single Bi atom on freestanding monolayer h-BN with one N vacancy was studied in r2SCAN+rVV10 (remark: this method missed its lab check), where its binding energy at the global-minimum site with respect to the free atom, positive if bound equals 3.34 eV, its ΔETS for atom permeation, referenced to the gas-phase atom equals 4.58 eV, its adsorption energy at the most stable site relative to bulk Bi, negative if more stable than the bulk equals -0.80 eV, its transition-state energy for passing through the sheet, relative to bulk Bi equals 7.13 eV, its energy of the most strongly bound site measured from the adatom state on the pristine sheet equals -3.17 eV and its energy at the through-sheet saddle point with respect to an adatom on the defect-free sheet equals 4.76 eV.